First-principles data

| Crystal | Space group | Case | Method | Remark | Result |
|---|---|---|---|---|---|
| ZrN | Fm-3m | Mg on Zr's site, rich limits set by the pure elements or spontaneous vacancies, ignoring other compounds | r²SCAN | not checked against measurements | solution energy of Mg under Zr-rich conditions, relative to bulk Mg 0.77 eV; solution energy of Mg under N-rich conditions, relative to bulk Mg -1.44 eV |
| amorphous Ga-Zn oxide (Ga:Zn = 2:1) | - | Ga atom (bonded to 4 O; 3.91 Å from the defect) at an O vacancy (charge 0; the missing O was bonded to 3 Ga; nearest metals Ga at 1.3 Å, Ga at 1.8 Å, Ga at 2.9 Å, Zn at 3.4 Å and Ga at 3.5 Å) | r²SCAN | not checked against measurements; a learned potential made the glass; includes a lasting rearrangement of the glass; with the core hole its sign may differ | initial-state ΔBE(Ga 1s) vs. the Ga mean in the defect-free film -0.01 eV; defect-induced initial-state shift in the Ga 1s binding energy of the same atom 0.08 eV |
| the reaction Sc(Me-amd)Cp2* → ScCp2* + Me-amd* on Al/Sc-terminated Al3Sc(111) precovered with 2.5 CH3CH(CH2)CH3 per nm² | - | 2.03 nm² cell, Me-amd: N,N'-dimethylacetamidinate | r²SCAN+rVV10//rev-vdW-DF2 | the same calculation in rev-vdW-DF2 missed its lab check on clean surfaces' barriers; the barrier may be far too high, as the path may not begin at the reactant's lowest pose | forward barrier E$_a$,fwd, referenced to the adsorbed reactant 2.44 eV; transition-state energy relative to the gas-phase reactant 1.07 eV |
| non-crystalline In–Ga–Zn oxide with [In]:[Ga]:[Zn] = 2:1:3 | - | O atom (bonded to 2 Ga and 2 Zn; 2.51 Å from the defect) at an O vacancy holding one H (charge -1; as H on metal; the missing O was bonded to 1 In, 1 Ga and 1 Zn; nearest metals Zn at 1.7 Å, Ga at 1.7 Å, In at 2.3 Å, In at 2.8 Å and Zn at 3.2 Å) | r²SCAN | not checked against measurements; a learned potential made the glass; it may ionize in a larger cell; metals trap two of the electrons, and in HSE06 such forms are almost never as stable as charge +1; without the cell's charged background, about 0.2 eV higher per unit of positive charge; with the core hole its sign may differ | initial-state ΔBE(O 1s) vs. the O mean in the defect-free film -0.23 eV; defect-induced initial-state shift in the O 1s binding energy of the same atom -0.28 eV |
| WO$_3$ in non-crystalline form | - | reaction W-O + HF → W-F + H-O of one molecule with one W-O bond, at one typical 1.94 Å bond of the attacked WO6 unit, leaving O shared by 2 W with a bond angle of 121°, transition-state values | r²SCAN+rVV10 | a learned potential made the glass; its cells are open ones, with large voids; the attacked bond doesn't fully break | Bader charge on W at the site of attack 3.04 e; atoms-in-molecules (AIM) net charge of the leaving oxygen -1.15 e; Bader charge of the fluorine from the molecule -0.67 e; Bader charge on the transferred H atom 0.70 e |
| alpha-Al2O3 | R-3c | Cl on O's site next to Si on Al's site, charge +1, spin 1/2, about C1 symmetry, nucleus: O with 3 Al at 1.80 to 1.94 Å, 2.42 Å from the atom with the most spin | HSE | this charge is never the stable one | ¹⁷O A$_{iso}$ -70.8 MHz; electron–nuclear dipolar coupling constant T for ¹⁷O (A∥ = A$_{iso}$ + 2T) -11.0 MHz; electric quadrupole interaction constant eQV_zz/h of O-17 2.39 MHz; asymmetry parameter of the electric-field-gradient (EFG) tensor 0.76; net unpaired spin inside the atomic Voronoi polyhedron 0.082 electrons; atomic s spin population ρ$_s$ (PAW sphere) 0.008 electrons |
| LaF3(0001) | - | ligand transfer F* + BCl3 → Cl* + BFCl2, which hands Cl to a top La atom (originally bonded to 9 F; already with 2 Cl in place of as many F), 1.33 nm² cell | HSE06-D3(BJ)//r²SCAN+rVV10 | r2SCAN+rVV10 missed its lab check on barriers; a more strongly bound state lies off this path; other bonds change too; the saddle may be that of another motion | overall barrier height with desorption, max(E$_j$ − E$_i$) for state j after state i 0.54 eV |
| amorphous Ga-Zn oxide (Ga:Zn = 1:5) | - | O atom (bonded to 4 Zn; 3.97 Å from the defect) at interstitial H (charge -1; as a hydroxyl; nearest metals Zn at 2.5 Å, Zn at 2.5 Å, Zn at 2.6 Å, Zn at 2.6 Å and Zn at 2.9 Å) | r²SCAN | not checked against measurements; a learned potential made the glass; it may ionize in a larger cell; metals trap two of the electrons, and in HSE06 such forms are almost never as stable as charge +1; includes a lasting rearrangement of the glass; without the cell's charged background, about 0.2 eV higher per unit of positive charge; with the core hole its sign may differ | initial-state ΔBE(O 1s) vs. the O mean in the defect-free film 0.05 eV; defect-induced initial-state shift in the O 1s binding energy of the same atom -0.09 eV |
| SiH$_3$N(CH$_3$)$_2$ adsorbed on Ru/Si-terminated CsCl-type RuSi(110) precovered with 12.3 F per nm² | - | slab area 0.97 × 10⁻¹⁴ cm² per cell | rev-vdW-DF2 | the surface itself rearranges; the layer rearranges into a lower form than its reference; an adsorbed state may be short-lived; it may split as it lands; the layer has a lower arrangement that the search missed; may include a further rebuilding of the surface | Bader net charge Q$_{ads}$ 0.45 e; Δφ on adsorption -1.11 eV; maximum harmonic vibrational wavenumber of the adsorbate 3088 1/cm |
| one fluorine atom introduced into the amorphous Ta$_{50}$C$_{25}$N$_{25}$ structure | - | in one cell, at the most stable site, with nearby atoms Ta 2.24, Ta 2.25, Ta 2.27, Ta 2.52, N 2.57 Å away, without zero-point energy | r²SCAN | not checked against measurements; the glass itself settled at a site, which makes this unsure; a most stable site has a host atom moved to another place, and a lower one may have been missed; a learned potential made the glass | dissolution energy per atom from gaseous F$_2$ at the most stable site -3.90 eV |
| rhombohedral LaAlO3 | R-3c | interstitial Ar | HSE | - | closest argon–aluminum distance, charge state +2 2.25 angstrom; closest argon–oxygen distance, charge state 0 2.32 angstrom |
| diamond-cubic Ge | Fd-3m | In on Ge's site next to S on Ge's site, at the measured lattice, charge 0, spin 1/2, about C3v symmetry | HSE | the cell is far too small for this state; sensitive to the k-mesh | net unpaired spin on all germanium atoms combined 0.94 electrons; net unpaired spin on all indium atoms combined 0.01 electrons; net unpaired spin on all sulfur atoms combined 0.05 electrons |
| amorphous ternary oxide containing indium and zinc in a mole ratio of 1 to 1 | - | In atom (bonded to 5 O; 2.74 Å from the defect) at interstitial H (charge +1; as a hydroxyl; nearest metals In at 2.4 Å, Zn at 2.4 Å, In at 2.7 Å, Zn at 2.7 Å and In at 2.7 Å) | LAK on r²SCAN geometries | such values missed their lab check, which had only other elements; a learned potential made the glass | ¹¹⁵In NQCC (C_Q) 198 MHz |
| clean (10$\bar{1}$0) surface of GaN | - | Cl atom (bonded to Ga of the surface) of reacted SiCl4 (split into Cl3Si (on Ga and N) and Cl (on Ga)), coverage 1.01 × 10¹⁴ cm⁻² | r²SCAN ΔSCF on r²SCAN+rVV10 geometries | its lab check passed, but had no case like this; other products may be lower | Cl 2p3/2 core-level binding energy (CLBE, from the surface's pre-adsorption vacuum level, aligned to one measured peak) 203.33 eV |
| rutile SnO$_2$ | - | platinum-on-tin substitution | HSE | - | lowest stable charge state q 0.00 e |
| GaAs | - | gallium–gallium defect pair (Ga$_{\mathrm{As}}$–Ga$_{\mathrm{As}}$), charge -1, spin 1/2, about C1 symmetry, nucleus: Ga with 3 As at 2.45 Å and 1 Ga at 2.55 Å, 2.55 Å from the atom with the most spin | PBEsol on HSE06 geometries | sensitive to the k-mesh; the isotropic part lacks core polarization | isotropic hf interaction constant a of ⁶⁹Ga 198 MHz; axial hyperfine coupling constant b of ⁶⁹Ga (with A∥ = a + 2b) 36.8 MHz |